First-principles data

amorphous Si₃N₄ with 4.3×10¹⁴ cm⁻² NH₂ and 4.3×10¹⁴ cm⁻² NH, MoO2Br2 adsorbed on a full inhibitor layer of acetic acid (bound by AcOH + NH2* → C2H3O2* + NH3; 4.3 per nm²), in-plane cell area 1.16 nm²; r2SCAN+rVV10 (remark: one patch of a glass that a learned potential made; the slab has a lower form); shortest O–H distance between the molecule and the surface (O in the molecule, H in the surface): 2.04 angstrom; shortest Mo–N distance between the molecule and the surface (Mo in the molecule, N in the surface): 2.25 angstrom; height of the precursor Mo atom above the topmost heavy atom of the undisturbed layer: -0.9 angstrom; Bader charge of the adsorbate: -0.20 e